Simulation summary

formula & symmetry & case & functional & remark & result & measured \\
\hline
Sr$_{2}$AuSi & Amm2, #38 & - & HSE06 & - & density of states within about 0.2 eV of the Fermi energy 0.463 states/eV per atom; average Fermi velocity 4.237 10⁵ m/s & - \\
PdAg$_{2}$Sn$_{4}$ & R$\bar{3}$m, #166 & - & SevenNet-0 (machine-learned potential) & without LO-TO splitting & highest phonon wavenumber at q = 0 (without LO–TO splitting) 143 cm-1 & - \\
Mg$_{5}$SSe$_{4}$ & I4/mmm, #139 & - & r2SCAN & - & heat of formation -1.50 eV atom⁻¹ & - \\
Hf$_{4}$GaC$_{2}$Se & P$\bar{6}$m2, #187 & - & TASK & - & calculated E$_{g}$ 0.00 eV & - \\
ZrNiSn & P6$_{3}$mc, #186 & - & AM05 & - & density of states within about 0.2 eV of the Fermi energy 0.258 states/eV per atom & - \\
Ir$_{2}$CuAl & P4/mmm, #123 & - & AM05 & - & lowest zone-center optical phonon frequency (negative if imaginary) 73.32 cm-1 & - \\
IrRh$_{7}$ & Fm$\bar{3}$m, #225 & - & PBEsol & - & B$_{0}$ 308 GPa & - \\
PdAg & Pmmn & - & PET-OMAD-S (machine-learned potential) & - & heat of formation -0.02 eV atom⁻¹ & - \\
YHf$_{2}$N$_{3}$ & P$\bar{3}$m1, #164 & - & HSE06 & - & lowest zone-center optical phonon frequency (negative if imaginary) 104.4 cm-1 & - \\
TiSnTe$_{4}$ & P3m1, #156 & - & r2SCAN+SOC & - & calculated E$_{g}$ 0.00 eV & - \\
stannite-type Cu$_{2}$HgSnSe$_{4}$ & - & - & PBEsol & without LO-TO splitting & highest phonon wavenumber at q = 0 (without LO–TO splitting) 224 cm-1 & - \\
CoAsS$_{4}$ & C2/m, #12 & - & rev-vdW-DF2 & - & electron band mass 2.97 m0 & - \\
Mg2GeO4 & I-42m & - & rigid-ion Morse (force field) & doubtful: it relaxed to a cell whose proportions differ from the given one's by over 8% & lowest zone-center optical phonon frequency (negative if imaginary) 227.2 cm-1 & - \\
Al$_{2}$TeSe & C2, #5 & - & AM05 & - & density of states within about 0.4 eV of the Fermi energy 0.401 states/eV per atom & - \\
Fr2TlInCl6 & Fm-3m & - & AK13 & - & average high-frequency dielectric constant 2.739; direction-averaged n(0) 1.655; signed birefringence (n$_{ε}$ − n$_{ω}$) 0.000 & - \\
Ga$_{2}$SiO$_{5}$ & Pnnm, #58 & - & SevenNet-0 (machine-learned potential) & - & volume 12.1 Å^3/atom & - \\
HfCuSi2 & P4/nmm & +2.4% biaxial strain in the (001) plane & PBEsol & - & lowest zone-center optical phonon frequency (negative if imaginary) 103.6 cm-1 & - \\
CdHg$_{2}$Se$_{2}$Te & Cmc2$_{1}$, #36 & - & PBEsol & - & volume 30.5 Å^3/atom & - \\
Ba2InAlO5 & Imma & - & PBEsol & - & crystal density 6.068 g/cm^3; ⟨d$_{NN}$⟩ 2.074 angstrom; unit-cell parameter a 5.840 angstrom; lattice parameter b 15.23 angstrom; c-axis length 6.109 angstrom; average distance from Al to its 4 nearest neighbors 1.777 angstrom & - \\
V$_{7}$W & I4/mmm, #139 & - & PBEsol & - & density of states within about 0.2 eV of the Fermi energy 1.530 states/eV per atom; arithmetic mean of the Voigt and Reuss shear moduli 48.30 GPa; E$_{VRH}$ 134.7 GPa; single-crystal elastic constant C11 270.7 GPa; single-crystal elastic constant C12 206.6 GPa; single-crystal elastic constant C13 156.4 GPa & - \\
Au2InSnBiSb & P-4m2 & - & HSE06 & - & calculated E$_{g}$ 0.00 eV & - \\
ramsdellite TiO$_{2}$ & Pnma, #62 & +1.2% (100) biaxial strain & PBEsol & - & static ε$_{r}$ 84.7 & unstrained TiO2 (rutile, P42/mnm): static permittivity 96 (293 K, 1 kHz to 100 MHz) \\
Li$_{2}$CaI$_{4}$ & C2/m, #12 & - & LDA & doubtful: it includes the strain energy of another functional's geometry & heat of formation -1.67 eV atom⁻¹ & - \\
SrHfO3 & Cmcm & +3% biaxial strain in the (010) plane & r2SCAN & - & calculated E$_{g}$ 4.28 eV & unstrained SrHfO3 (cubic perovskite, Pm-3m): band gap 6.1 eV \\